Calculated properties

[PBE] Pb3WS6 in #225: volume = 26.3 Å3/atom